First-principles data

crystal	space group	system	method	remark	result
cubic MgCoIrSn	F-43m	+3% (110) biaxial strain	DFT-PBEsol	-	orbital moment of the most magnetic element 0.013 μB; energy relative to the unstrained cell 21.22 meV/atom; mean in-plane stress, positive in tension 7.322 GPa
CsCl-type MnPd	-	+1.2% (001) biaxial strain	WC	not the ground state	orbital moment of the most magnetic element 0.015 μB; mean in-plane stress, positive in tension -0.690 GPa
Mg6MnO8	Fm-3m	-1% uniaxial strain along [001]	DFT-PBEsol	doubtful: the differences between the cells may be largely numerical noise or rounding	orbital moment of the most magnetic element -0.016 μB
Co2FeSi	Fm-3m	+3% uniaxial strain along [111], other dimensions held	DFT-PBEsol	-	orbital moment of the most magnetic element 0.071 μB; energy relative to the unstrained cell 11.15 meV/atom; uniaxial stress, positive in tension 10.95 GPa